{"formula": "gas-phase ligand exchange via proton transfer In(CH₃)₃ + CH₃C(O)OH → In(CH₃C(O)O)(CH₃)₂ + CH₄", "xc": "transition-state theory with Eckart tunneling on ωB97M-V//ωB97X-D3(BJ)", "remark": "this method missed its lab check on rates; overstated, as the saddle lies below the reactants", "log10 of the per-collision reaction probability at 100 °C in the high-pressure limit": -2.3, "log10 of the per-collision reaction probability at 200 °C in the high-pressure limit": -3.1, "log10 of the per-collision reaction probability at 300 °C in the high-pressure limit": -3.5, "log10 of the per-collision reaction probability at 400 °C in the high-pressure limit": -3.8}
{"formula": "entrance-channel complex of the gas-phase AlH(CH₃)(OH) + H₂O → AlH(OH)₂ + CH₄ protolysis", "case": "singlet", "xc": "ωB97X-D3(BJ)", "molar entropy at 298 K and 1 bar referenced to the isolated reactants [J/(mol K)]": -133.7, "Hirshfeld charge of the first reactant fragment [e]": -0.24}
{"formula": "Ge(110), with one F on each top Ge atom", "case": "etch step (*Ge)GeF3 + *Ge-F → *Ge + *Ge + GeF4(g) (GeF4 leaving, with a neighbour's F; once the site has reacted with 2 F2), 1.36 nm² cell", "xc": "RPBE//r²SCAN+rVV10", "remark": "r2SCAN+rVV10 missed its lab check on desorption; a better way to the gas may need less; may include the relief of strain in an etched pit; other bonds change too", "energy required to desorb the volatile reaction product [eV]": -1.25}
{"formula": "tetragonal (P42/nmc) HfO2 with Se on 3.12% of the anion sites", "case": "stress-free, Hf32O62Se2 cell", "xc": "HSE06 on r²SCAN+rVV10 geometries", "remark": "the same calculation in r2SCAN+rVV10 missed its lab check; the tetragonal cell is distorted, and is tetragonal only on average", "energy difference from the polar Pca2_1 phase, E − E(Pca2_1) [meV per formula unit]": 32.6}
{"formula": "reaction Cu(hfac)2(g) + CH3CH2OH(g) → Cu(s) + 2 Hhfac(g) + CH3CHO(g)", "case": "Hhfac: hexafluoroacetylacetone (enol), hfac: hexafluoroacetylacetonate", "xc": "RPBE//rev-vdW-DF2", "remark": "this method missed its lab check, putting depositions too far uphill", "electronic energy of reaction [eV]": -0.21, "ΔG_rxn (200 °C, each gas at 1 bar) [eV]": -1.26, "ΔG_rxn (300 °C, each gas at 1 bar) [eV]": -1.44, "ΔG_rxn (400 °C, each gas at 1 bar) [eV]": -1.63}
{"formula": "homogeneous gas-phase protolytic reaction between SiHCl₂NH₂ and NH₃ producing SiCl₂(NH₂)₂ and H₂", "xc": "PBE0-D3(BJ)//ωB97X-D3(BJ)", "enthalpy change from reactants to products at 298 K [kJ/mol]": -64.2}
{"formula": "TiAl", "sg": "P4/mmm", "case": "L10 structure, under a constant hydrostatic tension of 2 GPa, in tension along [001], other stresses relaxed, stress and strain counted from the hydrostatic state", "xc": "DFT (r2SCAN)", "ε_trans (⊥ load, ⊥ [100]) at ε_axial = +1% [%]": -0.3, "ε_trans (⊥ load, ⊥ [100]) at ε_axial = +2.5% [%]": -0.7}
{"formula": "vacant O site with H and F introduced, near the interface of amorphous HfO₂ on amorphous SiO₂", "case": "0.3 Å into the amorphous HfO2 from interface 1", "xc": "DFT (r2SCAN)", "remark": "one site in one model; a metastable level in HSE06; the glass itself may hold the carrier; the same calculation in HSE06 missed its lab check", "(+2/+1) charge transition level above the VBM of amorphous HfO₂ [eV]": 3.85, "(+1/0) charge transition level above the VBM of amorphous HfO₂ [eV]": 0.37}
{"formula": "an uncharged 180° domain wall in an NbOI2-type monolayer of NbOClBr (Cl above, Br below)", "case": "started between two pairs of chains, two walls per 2 cells", "xc": "DFT (LDA)", "remark": "not checked against measurements; the wall may be at a saddle, and functionals differ widely", "domain wall energy (negative if stripe domains are favored) [meV/Å]": 0.02, "maximum polar displacement within a domain as a fraction of the single-domain value": 0.92}
{"formula": "gaseous As(OH)2", "case": "name: dihydroxoarsenic", "xc": "binary-encounter-Bethe (BEB) theory on G0W0 levels//ωB97X-D3(BJ)", "remark": "not checked against measurements", "electron kinetic energy at the ionisation cross-section peak (E_peak) [eV]": 78}
{"formula": "C interstitial near the SiO₂/4H-SiC(112̄0) interface", "case": "2.5 Å into the amorphous SiO2 from interface 2, bonded to 2 O + 1 Si at charge +2, bonded to 2 O + 1 Si at charge -2", "xc": "DFT (r2SCAN)", "remark": "one site in one model; includes a wider rearrangement of the stack; the defect moves or rebonds away from this site; the same calculation in HSE06 missed its lab check", "position of the +1/0 charge transition level relative to the valence-band maximum of 4H-SiC [eV]": 0.62}
{"formula": "m-ZrO₂", "case": "nearest-neighbor F(O)–Sr(Zr) pair, charge 0, spin 1/2, on the O site with 3 Zr at a mean 2.09 Å, about C1 symmetry", "xc": "DD-PBE0 on HSE06 geometries", "remark": "this charge is never the stable one", "integrated spin density summed over all F sites [electrons]": 0.00, "integrated spin density summed over all O sites [electrons]": 1.01, "integrated spin density summed over all Sr sites [electrons]": 0.02, "integrated spin density summed over all Zr sites [electrons]": -0.03}
{"formula": "α-cristobalite SiO₂(101) surface with 4.9 single silanol groups/nm²", "case": "reaction O-H* + SnI4 → O-SnI3* + HI (first ligand exchange), 1.63 nm² cell", "xc": "RPBE//r²SCAN+rVV10", "remark": "r2SCAN+rVV10 missed its lab check on barriers", "activation energy Ea measured from the adsorbed state [eV]": 1.40, "ΔETS (vs. separated reactants) [eV]": 1.76, "reverse barrier from the adsorbed products [eV]": 0.73, "overall Ea (max. rise from any state to a later state, incl. desorption) [eV]": 1.76}
{"formula": "Mo", "sg": "Im-3m", "case": "cleavage through a sheet of As on Mo sites in the (100) plane, 2.52 As per nm² or 1 per 4 primitive cells of the plane, neutral cell, cut between atomic planes 1.58 Å apart", "xc": "RPBE on rescaled r²SCAN geometries", "remark": "not checked against measurements; may be of another magnetic state", "relaxed cleavage energy (sum over both faces) [J m-2]": 5.01}
{"formula": "surface reaction RhF₆_ads → RhF₅_ads + F_ads on Rh(111) with 6.0 × 10¹⁴ cm⁻² of preadsorbed NH", "case": "1.01 nm² cell", "xc": "rev-vdW-DF2", "remark": "this method missed its lab check on clean surfaces' barriers; the layer rearranges into a higher form than its reference, and a lower one may exist; it binds differently on the clean surface", "ΔETS relative to the clean surface (gas-phase reference for both) [eV]": -0.34}
{"formula": "SrTiO₃/CaTiO₃ superlattice (perovskite structure, (110) orientation)", "case": "2 and 2 cation planes in turn, stress-free, space group P-1, pseudocubic axes a ≤ b", "xc": "PBEsol on r²SCAN+rVV10 geometries", "remark": "this method missed its lab check", "optical dielectric constant along the a axis": 6.27, "high-frequency dielectric constant along b": 6.27, "electronic (ion-clamped) permittivity along c": 6.19}
{"formula": "NiSi", "sg": "Pnma", "case": "Ir on Ni's site, rich limits set by the pure elements or spontaneous vacancies, ignoring other compounds", "xc": "optB86b-vdW on r²SCAN geometries", "remark": "not checked against measurements", "dissolution energy of Ir from bulk Ir (Ni-rich) [eV]": -0.38, "dissolution energy of Ir from bulk Ir (Si-rich) [eV]": -1.36}
{"formula": "MgO", "sg": "Fm-3m", "case": "Re on Mg's site, in its lowest form at each charge", "xc": "DFT (r2SCAN)", "remark": "not checked against measurements", "relaxation volume in charge state +1 with the Fermi level at the valence band maximum [Å3]": 3.9, "relaxation volume (charge state +1, electron reservoir at the CBM) [Å3]": 13.7}
{"formula": "Mg-substituted polar orthorhombic Hf₀.₅Zr₀.₅O₂ with Mg on 3.12% of cation sites, having compensating vacancies on 1.56% and uncompensated vacancies on 1.56% of its O sites", "case": "stress-free, one quasi-random Zr16Hf15MgO62 cell, uniform polarization reversal with the polar and spacer layers swapping roles", "xc": "DFT (PBEsol)", "remark": "not checked against measurements", "ferroelectric switching energy barrier [meV per formula unit]": 52.7, "energy of the polarization-reversed state with respect to the starting state, for a fixed dopant arrangement [meV per formula unit]": 22.4, "spontaneous polarization Ps (half the switched charge along c) [μC/cm2]": 50.0}
{"formula": "AlClF₂ on the Al-terminated (110) surface of D0₂₃ ZrAl₃", "xc": "optB88-vdW//rev-vdW-DF2", "remark": "the same calculation in rev-vdW-DF2 missed its lab check on binding energies", "ΔG_ads (harmonic approximation, 200 °C, 10 Pa) [eV]": -1.02, "ΔG_ads (harmonic approximation, 300 °C, 10 Pa) [eV]": -0.76, "ΔG_ads (harmonic approximation, 400 °C, 10 Pa) [eV]": -0.50}
{"formula": "beta-Ga₂O₃", "sg": "C2/m", "case": "nearest-neighbor In(Ga)–Sn(Ga) pair, charge +1, on the Ga site with 6 O at 1.94 to 2.07 Å", "xc": "DFT (r2SCAN)", "remark": "such values missed their lab check", "O 1s binding-energy shift from the defect-free crystal in the initial-state approximation (average of 2 atoms 1.4 Å from the defect center) [eV]": 0.68, "oxygen 1s initial-state core-level shift (CLS) in binding energy with respect to the pristine crystal, for the one atom with the lower value among 2 inequivalent types 2.5 Å from the center of the defect [eV]": 0.33, "initial-state O 1s core-level binding energy shift relative to the pristine crystal for an atom 2.5 Å from the defect center (higher value of 2 inequivalent site types at that distance) [eV]": 0.79, "oxygen 1s initial-state core-level shift (CLS) in binding energy with respect to the pristine crystal, for the one atom with the lower value among 2 inequivalent types 2.6 Å from the center of the defect [eV]": 0.34, "initial-state O 1s core-level binding energy shift relative to the pristine crystal for an atom 2.6 Å from the defect center (higher value of 2 inequivalent site types at that distance) [eV]": 0.70, "oxygen 1s initial-state core-level shift (CLS) in binding energy with respect to the pristine crystal, for the one atom with the lower value among 2 inequivalent types 3.3 Å from the center of the defect [eV]": 0.16}
{"formula": "hydroxylated m-HfO₂(001) with 7.6 bridging OH per nm²", "case": "reaction O-H* + O-GaMe2* → (O)2GaMe* + CH4 (later ligand exchange; following O-H* + GaMe3 → O-GaMe2* + CH4; the grafted Ga is bonded to two O of the surface), 1.06 nm² cell", "xc": "r²SCAN+rVV10", "highest occupied level of the slab relative to the vacuum level before the reaction [eV]": -6.45, "pre-reaction slab LUMO (vs. vacuum) [eV]": -2.32}
{"formula": "amorphous In-Ga-Zn oxide (In:Ga:Zn = 5:1:3)", "case": "In atom (with a share of the trapped electrons; neighbours O at 2.17, 2.20, 2.25 and 2.36 Å; nearest metal Ga at 2.66 Å; 4.73 Å from the defect) at an O vacancy holding one H (charge -1; as H on metal; the missing O was bonded to 1 In, 1 Ga and 1 Zn; nearest metals Zn at 1.5 Å, In at 2.1 Å, Ga at 2.5 Å, Zn at 3.3 Å and Zn at 3.4 Å)", "xc": "DFT (r2SCAN)", "remark": "such values missed their lab check, which had only other elements; a learned potential made the glass; it may ionize in a larger cell; metals trap two of the electrons, and in HSE06 such forms are almost never as stable as charge +1; the sign means little, as η is near 1", "C_Q (e²qQ/h) of ¹¹⁵In [MHz]": -292, "asymmetry ηQ of the quadrupole coupling tensor": 0.93}
{"formula": "gaseous Ru(MeCp)H", "case": "name: hydrido(methylcyclopentadienyl)ruthenium", "xc": "binary-encounter-Bethe (BEB) theory on G0W0 levels//ωB97X-D3(BJ)", "remark": "not checked against measurements", "total electron impact ionisation cross-section at 8 eV [Å²]": 0.219, "total electron impact ionisation cross-section at 10 eV [Å²]": 1.43, "total electron impact ionisation cross-section at 12 eV [Å²]": 3.11, "total electron impact ionisation cross-section at 15 eV [Å²]": 5.86, "total electron impact ionisation cross-section at 20 eV [Å²]": 10.7, "total electron impact ionisation cross-section at 30 eV [Å²]": 17.3}